Computed values

According to HSE06-D3(BJ)//r2SCAN+rVV10, the reaction C6H6N* + H* → aniline at a full inhibitor layer of aniline (bound by aniline + OH* → C6H6N* + H2O; 3.3 per nm²) on hydroxylated hexagonal La$_2$O$_3$(0001) (10.0 OH/nm²) (surface cell area 1.20 nm²) (remark: r2SCAN+rVV10 missed its lab check on layers' densities and losses; the slab has a lower form; the surface has many forms, and lower ones may exist) has an activation barrier of 0.87 eV and a reaction energy (to the adsorbed products) of 0.46 eV.

At the r2SCAN+rVV10 level, the reaction CoCp2 → C10H9Co* + H* (by C-H scission, and then H2O leaves to the gas, taking the surface's OH with it; CoCp2 = bis(cyclopentadienyl)cobalt) on model Ru native oxide: disordered RuO$_2$ overlayer on Ru(0001), 3.8 OH per nm² (surface cell area 1.57 nm²) (remark: this method missed its lab check on barriers; crowded by its periodic images; one patch of a glass that a learned potential made; the adsorbed molecule is an ion) shows an activation barrier (from the adsorbed state) of 1.34 eV.

According to HSE06-D3(BJ)//r2SCAN+rVV10, the reaction MoF6 → MoF5* + F* on OH-terminated monoclinic HfO$_2$($\bar{1}$11) (2.3 terminal and 2.3 bridging OH nm⁻²) (surface cell area 1.31 nm²) (remark: r2SCAN+rVV10 missed its lab check on barriers; a higher saddle may lie on the way; an unconfirmed saddle; includes a rearrangement of the surface; other bonds change too; the adsorbed and transition states count from slightly different forms of the surface; the adsorbed molecule has a nearly broken bond) has an activation barrier (from the adsorbed state) of 0.97 eV.

According to r2SCAN+rVV10, the reaction PC4H10O3* → C4H8 + PH2O3* at a full inhibitor layer of butylphosphonic acid (bound by BuPO3H2 → PC4H10O3* + ½ H2; 5.6 per nm²) on clean (100)-oriented TiN surface (surface cell area 1.78 nm²) (remark: this method missed its lab check on layers' densities and losses; other bonds change too; the saddle may be that of another motion) has an activation barrier of 4.62 eV.

At the r2SCAN+rVV10 level, the reaction Mo(PhEt)2 → C16H19Mo* + H* (by C-H scission; Mo(PhEt)2 = bis(ethylbenzene)molybdenum) on clean Co(0001) (surface cell area 1.47 nm²) (remark: this method missed its lab check on barriers; a higher saddle may lie on the way; a lower path may exist; the adsorbed molecule has a nearly broken bond) shows an activation barrier (from the adsorbed state) of 0.44 eV.

According to optB88-vdW//r2SCAN+rVV10, the reaction Ru(PhEt)(Et-chd·H)* + H2 → RuH(PhEt)(Et-chd·H)* + H* (with that H on an atom that held the fragment) on β-Si3N4(0001) with 6.0 OH and 6.0 NH per nm², carrying the product of O-H* + Ru(PhEt)(Et-chd) → O-Ru(PhEt)(Et-chd·H)* (surface cell area 1.50 nm²) (remark: not checked against measurements; a lower path may exist; the slab has a lower form) has an activation barrier (from the adsorbed state) of 0.88 eV and a transition-state energy (relative to the separated reactants) of 0.75 eV.

According to optB88-vdW//r2SCAN+rVV10, the reaction Ta(NtBu)(NMe2)3 → Ta(NtBu)(NMe2)2* + NMe2* (Ta(NtBu)(NMe2)3 = (tert-butylimido)tris(dimethylamido)tantalum) on clean Cu(111) (surface cell area 1.48 nm²) (remark: r2SCAN+rVV10 missed its lab check on barriers) has an activation barrier (from the adsorbed state) of 0.65 eV and a transition-state energy (relative to the separated reactants) of -0.97 eV.

At the HSE06-D3(BJ)//r2SCAN+rVV10 level, the reaction Ge-H* + MoOCl4 → Ge-MoOCl3* + HCl on H-terminated Si$_{0.5}$Ge$_{0.5}$(100)-(2×1) (one H per dimer atom) (surface cell area 1.22 nm²) (remark: r2SCAN+rVV10 missed its lab check on barriers; an electron probably moves on adsorption; its electronic state is in doubt; one random arrangement of the alloy) shows an activation barrier (from the adsorbed state) of 0.95 eV.

According to rev-vdW-DF2//r2SCAN+rVV10, the reaction MoOCl4 → MoOCl4* (with its Mo=O added across a bond of the surface's Si, which opens) on (101)-oriented α-cristobalite SiO$_2$ capped with 4.9 OCH$_3$ per nm² of surface (surface cell area 1.63 nm²) (remark: r2SCAN+rVV10 missed its lab check on barriers) has an activation barrier (from the adsorbed state) of 2.93 eV and a transition-state energy (relative to the separated reactants) of 2.42 eV.

At the optB88-vdW//r2SCAN+rVV10 level, the reaction MoOCl3* + H2 → MoHOCl2* + HCl on amorphous MoO3 with 4.1 OH per nm² (a model of molybdenum's native oxide), carrying the product of MoOCl4 → MoOCl3* + Cl* (1.46 nm² cell) (remark: not checked against measurements; a higher saddle may lie on the way; a lower path may exist; one patch of a glass that a learned potential made; the precursor's own reaction is doubtful) shows an activation barrier (from the adsorbed state) of 1.45 eV and a transition-state energy (relative to the separated reactants) of 1.42 eV.

At the HSE06-D3(BJ)//r2SCAN+rVV10 level, the reaction Ru(C5H5)(CO)2* + H2 → RuH(C5H5)(CO)2* + H* (with that H on an atom that held the fragment, and then RuC7H6O2 leaves to the gas) on amorphous Ta$_2$O$_5$ with 4.7 OH/nm² after CpRu(CO)2Et reacts as O-H* + RuCpEt(CO)2 → O-Ru(C$_5$H$_5$)(CO)$_2$* + C$_2$H$_6$ (surface cell area 1.27 nm²) (remark: not checked against measurements; one patch of a glass that a learned potential made; the slab has a lower form) shows an activation barrier (from the adsorbed state) of 1.30 eV, a transition-state energy (relative to the separated reactants) of 1.20 eV, a reaction energy (from the separated reactants to the adsorbed products) of -0.68 eV, a reaction energy (from the separated reactants to the separated products) of 0.52 eV and a desorption energy of the gaseous product of 1.20 eV.

According to rev-vdW-DF2//r2SCAN+rVV10, the reaction Ru(dmpd)2 → C14H21Ru* + H* (by C-H scission; Ru(dmpd)2 = bis(2,4-dimethylpentadienyl)ruthenium) on clean Pt(111) (surface cell area 1.07 nm²) (remark: r2SCAN+rVV10 missed its lab check on barriers; a higher saddle may lie on the way; its electronic state is in doubt; the adsorbed molecule has a nearly broken bond) has an activation barrier (from the adsorbed state) of 1.17 eV.

At the optB88-vdW//r2SCAN+rVV10 level, the reaction O-H* + MoO2(acac)2 → O-MoO(OH)(acac)2* (MoO2(acac)2 = bis(acetylacetonato)dioxomolybdenum) on native copper oxide modeled as Cu$_2$O(100) with 5.6 bridging OH nm⁻² (surface cell area 1.43 nm²) (remark: r2SCAN+rVV10 missed its lab check on barriers; a higher saddle may lie on the way; an unconfirmed saddle; crowded by its periodic images) shows an activation barrier (from the adsorbed state) of 1.26 eV.

At the rev-vdW-DF2//r2SCAN+rVV10 level, the reaction Ru(cymene)(chd·H)* + H2 → RuH(cymene)(chd·H)* + H* (with that H on an atom that held the fragment) on hydroxylated monoclinic ZrO2(-111), with 4.5 bridging OH per nm², carrying the product of O-H* + Ru(cymene)(chd) → O-Ru(cymene)(chd·H)* (surface cell area 1.33 nm²) (remark: not checked against measurements; a lower path may exist) shows an activation barrier (from the adsorbed state) of 0.91 eV and a transition-state energy (relative to the separated reactants) of 0.83 eV.

According to rev-vdW-DF2//r2SCAN+rVV10, the reaction Ru(EtCp)* + H2 → RuH* + EtCpH on AlN(0001), with NH2 on three in four of the top Al atoms and NH3 on the rest, carrying the product of N-H* + Ru(EtCp)(NC4H4) → N-Ru(EtCp)* + pyrrole (surface cell area 1.00 nm²) (remark: not checked against measurements; a higher saddle may lie on the way; the polar slab has an unscreened field; the precursor's own reaction is doubtful) has an activation barrier (from the adsorbed state) of 1.19 eV and a transition-state energy (relative to the separated reactants) of 1.11 eV.

At the r2SCAN+rVV10 level, the reaction MoO2(acac)2 → MoO2(acac)* + acac* (MoO2(acac)2 = bis(acetylacetonato)dioxomolybdenum) on clean Ru(0001) (surface cell area 1.57 nm²) (remark: this method missed its lab check on barriers; a bond of the adsorbed molecule is much longer than in the gas; a higher saddle may lie on the way; an unconfirmed saddle) shows an activation barrier (from the adsorbed state) of 0.59 eV.

According to rev-vdW-DF2//r2SCAN+rVV10, the reaction C8H17S* → C8H17* + S* at a full inhibitor layer of 1-octanethiol (bound by OctSH → C8H17S* + ½ H2; 5.9 per nm²) on clean Mo(110) (surface cell area 1.54 nm²) (remark: r2SCAN+rVV10 missed its lab check on layers' densities and losses) has an activation barrier of 0.68 eV.

According to optB88-vdW//r2SCAN+rVV10, the reaction Ge-H* + Hf(NMe2)4 → Ge-NMe2* + HfH(NMe2)3 (Hf(NMe2)4 = tetrakis(dimethylamido)hafnium) on dimerized Ge(100)-(2×1) surface saturated with one H atom per dimer atom (surface cell area 1.28 nm²) (remark: r2SCAN+rVV10 missed its lab check on barriers; a lower path may exist) has an activation barrier (from the adsorbed state) of 1.00 eV and a transition-state energy (relative to the separated reactants) of 0.15 eV.

At the HSE06-D3(BJ)//r2SCAN+rVV10 level, the reaction O-H* + Ru(PhEt)(Et-chd) → O-Ru(PhEt)(Et-chd·H)* (Ru(PhEt)(Et-chd) = (1-ethyl-1,4-cyclohexadiene)(ethylbenzene)ruthenium) on wz-CoO(0001) with 5.7 bridging OH nm⁻², as a model of the native oxide on cobalt (surface cell area 1.40 nm²) (remark: r2SCAN+rVV10 missed its lab check on barriers; a lower path may exist; crowded by its periodic images) shows an activation barrier (from the adsorbed state) of 1.85 eV and a transition-state energy (relative to the separated reactants) of 0.82 eV.

At the ωB97M-V//r2SCAN+rVV10 level, the reaction Si-H* + Hf(MeCp)2Me(OMe) → Si-Me* + HfH(MeCp)2(OMe) (Hf(MeCp)2Me(OMe) = methoxo(methyl)bis(methylcyclopentadienyl)hafnium) on hydrogen-terminated 4H-SiC(0001) surface with one H bonded to each topmost Si (surface cell area 0.98 nm²) (remark: r2SCAN+rVV10 missed its lab check on barriers; a lower path may exist; on the hexagonally stacked one of this polytype's two terraces) shows an activation barrier (from the adsorbed state) of 2.51 eV and a transition-state energy (relative to the separated reactants) of 1.73 eV.

According to RPBE//r2SCAN+rVV10, the reaction aniline → NHPh* + H* (by N-H scission, with the H going to the surface's N) on uncovered cubic TaN(100) in a distorted form (surface cell area 1.54 nm²) (remark: r2SCAN+rVV10 missed its lab check on barriers; a structure isn't fully relaxed; its electronic state is in doubt; the ideal slab's distortion is peculiar to this cell) has an activation barrier (from the adsorbed state) of 1.00 eV and a transition-state energy (relative to the separated reactants) of 0.73 eV.

According to RPBE//r2SCAN+rVV10, the reaction C7H18NO2Si* → C3H8N* + C4H10O2Si* at a full inhibitor layer of (3-aminopropyl)triethoxysilane (bound by APTES → SiC7H18NO2* + C2H5O*; 1.3 per nm²) on clean W(110) (surface cell area 1.48 nm²) (remark: r2SCAN+rVV10 missed its lab check on layers' densities and losses) has an activation barrier of 0.67 eV.

According to optB88-vdW//r2SCAN+rVV10, the reaction N-H* + HfCp(NMe2)3 → N-Hf(NMe2)3* + CpH (HfCp(NMe2)3 = (cyclopentadienyl)tris(dimethylamido)hafnium) on NH$_2$- and H-passivated Si(100)-(2×1) with one of each on every dimer and the NH$_2$ groups lined up on a single side of the row (surface cell area 1.18 nm²) (remark: r2SCAN+rVV10 missed its lab check on barriers; a higher saddle may lie on the way; crowded by its periodic images) has an activation barrier (from the adsorbed state) of 1.43 eV and a transition-state energy (relative to the separated reactants) of 0.51 eV.

According to rev-vdW-DF2//r2SCAN+rVV10, the reaction C5H13O3Si* + H2O → C5H14O3Si + OH* at a full inhibitor layer of trimethoxy(propyl)silane (bound by Si(nPr)(OMe)3 + H* → SiC5H13O2* + CH4O; 2.0 per nm²) on a-WO$_3$ with 4.1 OH/nm² (W native oxide model) (surface cell area 1.46 nm²) (remark: r2SCAN+rVV10 missed its lab check on layers' densities and losses; a higher saddle may lie on the way; one patch of a glass that a learned potential made) has an activation barrier (from the adsorbed state) of 1.37 eV and a transition-state energy (relative to the separated reactants) of 1.08 eV.

According to HSE06-D3(BJ)//r2SCAN+rVV10, the reaction Ru(acac)2(CO)2 → Ru(acac)2(CO)* + CO (Ru(acac)2(CO)2 = bis(acetylacetonato)dicarbonylruthenium) on amorphous TiO$_2$ with 4.1×10¹⁴ OH/cm² (surface cell area 1.46 nm²) (remark: r2SCAN+rVV10 missed its lab check on barriers; a lower, reacted state exists; one patch of a glass that a learned potential made) has an activation barrier (from the adsorbed state) of 1.40 eV.

At the rev-vdW-DF2//r2SCAN+rVV10 level, the reaction MoH2(C5H5)* + H2 → MoH3(C5H5)* + H* (with that H on an atom that held the fragment) on amorphous Al2O3 with 7.2 OH per nm², carrying the product of O-H* + MoCp2H2 → O-MoH2(C5H5)* + CpH (surface cell area 1.11 nm²) (remark: not checked against measurements; one patch of a glass that a learned potential made; the slab has a lower form) shows an activation barrier (from the adsorbed state) of 1.15 eV, a transition-state energy (relative to the separated reactants) of 1.05 eV and a reaction energy (from the separated reactants to the adsorbed products) of 0.56 eV.